DFT results

Ti₃Ru₃Ge₂P [#189] was studied in DFT (r2SCAN), where its net moment equals 0.0 μB/atom. Pb₃PdO₄ [#107] was studied in HSE06+D3, where its energy of formation equals -0.8 eV/atom.